TaVAu4Ni2 (space group C222)
functional: DFT-r2SCAN
density: 15.46 g/cm³
mean distance to the nearest neighbour: 2.763 Å
lattice constant a: 5.558 Å
lattice constant b: 7.904 Å
lattice constant c: 5.561 Å
mean distance from the Au site to its 12 nearest neighbours: 2.785 Å

WAu3 (space group No. 59)
functional: DFT-r2SCAN
density: 19.04 g/cm³
mean distance to the nearest neighbour: 2.769 Å
lattice constant a: 4.661 Å
lattice constant b: 6.003 Å
lattice constant c: 4.829 Å
mean distance from the Au site to its 12 nearest neighbours: 2.886 Å

YLuAu2In4 (space group No. 38)
functional: DFT-r2SCAN
density: 10.26 g/cm³
mean distance to the nearest neighbour: 2.878 Å
lattice constant a: 7.412 Å
lattice constant b: 4.517 Å
lattice constant c: 10.80 Å
mean distance from the Au site to its 9 nearest neighbours: 2.951 Å

KAgO2 (space group No. 15)
functional: DFT-HSE06
density: 3.698 g/cm³
mean distance to the nearest neighbour: 2.170 Å
lattice constant a: 6.813 Å
lattice constant b: 8.640 Å
lattice constant c: 5.792 Å
β of the conventional cell: 109.5 °

Y6Rh2Al5GaGe4 (space group No. 38)
functional: DFT-r2SCAN
density: 5.801 g/cm³
mean distance to the nearest neighbour: 2.738 Å
lattice constant a: 8.451 Å
lattice constant b: 12.01 Å
lattice constant c: 6.961 Å
mean distance from the Ga site to its 12 nearest neighbours: 2.994 Å

Al (space group No. 223)
functional: DFT-r2SCAN
density: 2.739 g/cm³
mean distance to the nearest neighbour: 2.613 Å
lattice constant a: 5.077 Å
mean distance from the Al site to its first shell of neighbours: 2.925 Å
measured: Al (fcc, Fm-3m): density 2.698 g/cm³ (298 K)

NiCoPd3Al (space group No. 187)
functional: DFT-PBEsol
density: 9.711 g/cm³
mean distance to the nearest neighbour: 2.476 Å
lattice constant a: 4.189 Å
lattice constant c: 5.218 Å
mean distance from the Co site to its 11 nearest neighbours: 2.636 Å

LuI3 (space group No. 176)
functional: r2SCAN+D3(BJ)
density: 5.370 g/cm³
mean distance to the nearest neighbour: 3.006 Å
lattice constant a: 10.04 Å
lattice constant c: 3.940 Å
mean distance from the I site to its 2 nearest neighbours: 3.006 Å
measured: LuI3 (BiI3 type, R-3): density 5.6 g/cm³ (single crystal)

BaSrAu4Sn4 (space group No. 99)
functional: DFT-PBEsol
density: 9.869 g/cm³
mean distance to the nearest neighbour: 2.894 Å
lattice constant a: 4.705 Å
lattice constant c: 11.31 Å
mean distance from the Ba site to its 17 nearest neighbours: 3.681 Å

NiAu3InBi (space group No. 156)
functional: DFT-r2SCAN
density: 13.42 g/cm³
mean distance to the nearest neighbour: 2.723 Å
lattice constant a: 4.437 Å
lattice constant c: 7.065 Å
mean distance from the Au site to its 10 nearest neighbours: 2.989 Å

WNb2Pt (space group No. 38)
functional: DFT-r2SCAN
density: 14.04 g/cm³
mean distance to the nearest neighbour: 2.756 Å
lattice constant a: 4.351 Å
lattice constant b: 8.858 Å
lattice constant c: 6.932 Å
mean distance from the Nb site to its 12 nearest neighbours: 2.904 Å

YNiPb2 (space group No. 63)
functional: DFT-r2SCAN
density: 9.683 g/cm³
mean distance to the nearest neighbour: 2.703 Å
lattice constant a: 4.386 Å
lattice constant b: 18.38 Å
lattice constant c: 4.783 Å
mean distance from the Pb site to its first shell of neighbours: 2.692 Å

TaCoRuAl5 (space group Pmm2)
functional: DFT-r2SCAN
density: 6.971 g/cm³
mean distance to the nearest neighbour: 2.580 Å
lattice constant a: 3.094 Å
lattice constant b: 4.116 Å
lattice constant c: 8.900 Å
mean distance from the Ru site to its 12 nearest neighbours: 2.752 Å

Ba7As3N2 (space group No. 139)
functional: DFT-r2SCAN
density: 5.160 g/cm³
mean distance to the nearest neighbour: 2.903 Å
lattice constant a: 5.264 Å
lattice constant c: 28.20 Å
mean distance from the As site to its first shell of neighbours: 3.674 Å

SrMgHg2In2 (space group P-3m1)
functional: DFT-r2SCAN
density: 7.852 g/cm³
mean distance to the nearest neighbour: 3.003 Å
lattice constant a: 4.875 Å
lattice constant c: 7.633 Å
mean distance from the Hg site to its 7 nearest neighbours: 3.090 Å

MnFePtPd (space group No. 44)
functional: DFT-PBEsol
density: 12.64 g/cm³
mean distance to the nearest neighbour: 2.644 Å
lattice constant a: 3.731 Å
lattice constant b: 3.747 Å
lattice constant c: 7.752 Å
mean distance from the Pd site to its 12 nearest neighbours: 2.676 Å